1. MgRuIn (space group Amm2), -1.2% biaxial strain in the (001) plane: r²SCAN+D3(BJ) strain energy per atom 3.688 meV per atom, mean in-plane normal stress in the tension-positive convention -3.049 GPa
2. tetragonal Fe₅Pt₂PdNi₂ intermetallic (space group P4/mmm), -1.2% biaxial strain in the (100) plane: MACE-MPA-0 (machine-learned potential) strain energy per atom 4.438 meV per atom, mean in-plane normal stress in the tension-positive convention -4.513 GPa
3. trigonal Hf₄SnS₃Se₇ (space group P3m1), +1.6% uniaxial strain along [1-100], other dimensions held: rev-vdW-DF2 strain energy per atom 2.195 meV per atom, σ_uniaxial (tensile > 0) 1.884 GPa
4. orthorhombic Cr₂B, +1.5% uniaxial strain along [100]: PET-MAD-S 1.6 (machine-learned potential) strain energy per atom 2.738 meV per atom, σ_uniaxial (tensile > 0) 6.259 GPa
5. monoclinic Pb₈S₅SeTe₂ (space group P2/m), +4.5% uniaxial strain along [001], other dimensions held: r2SCAN strain energy per atom 13.54 meV per atom, σ_uniaxial (tensile > 0) 3.305 GPa
6. tetragonal Ti₃Fe₂Pd intermetallic (space group P4/mmm), +2% biaxial strain in the (001) plane: MACE-MPA-0 (machine-learned potential) strain energy per atom 3.523 meV per atom, mean in-plane normal stress in the tension-positive convention 2.023 GPa
7. tetragonal LaAg₂O₄ (lanthanum silver oxide) (space group I4₁/a), +0.75% biaxial strain in the (001) plane: PBEsol strain energy per atom 0.639 meV per atom, mean in-plane normal stress in the tension-positive convention 1.237 GPa
8. GeSb2S4 (space group R3m), -0.8% biaxial strain in the (0001) plane: rev-vdW-DF2 strain energy per atom 1.077 meV per atom, mean in-plane normal stress in the tension-positive convention -0.848 GPa
9. AlAs (aluminum arsenide), -1% biaxial strain in the (001) plane: PBEsol strain energy per atom 1.611 meV per atom, mean in-plane normal stress in the tension-positive convention -1.109 GPa
10. rhombohedral Cd₃ZnS₂Te₂ (space group R3m), -0.5% biaxial strain in the (0001) plane: r2SCAN strain energy per atom 0.402 meV per atom, mean in-plane normal stress in the tension-positive convention -0.459 GPa
11. triclinic Lu₃CuO₆ (lutetium copper oxide) (space group P1̄), +1.5% uniaxial strain along [010]: PBEsol strain energy per atom 2.331 meV per atom, σ_uniaxial (tensile > 0) 4.331 GPa
12. Hf4Ru3Co (space group Pmmm), +1% biaxial strain in the (001) plane: PET-OMat-S (machine-learned potential) strain energy per atom 3.161 meV per atom, mean in-plane normal stress in the tension-positive convention 2.964 GPa